DFT results

At the r²SCAN+rVV10 level, Ge(OEt)4 adsorbed on α-cristobalite SiO2(101) with 4.9 single silanols per nm² (molecular adsorption, coverage 0.61 nm⁻²) shows a shortest H-bond distance r(H···O), surface-donated of 1.73 Å, a maximum adsorption-induced C–O bond length change of 0.021 Å and a maximum adsorption-induced Ge–O bond length change of 0.010 Å.
At the r²SCAN+rVV10 level, H2S adsorbed on amorphous Al2O3 with 7.2 OH per nm² (coverage 0.90 per nm², intact) (remark: one small patch, and a learned potential made the glass; the surface is metastable, as it has a lower form) shows a shortest S-H···O hydrogen bond length, from adsorbate H to acceptor O of 1.97 Å and a maximum adsorption-induced S–H bond length change of 0.022 Å.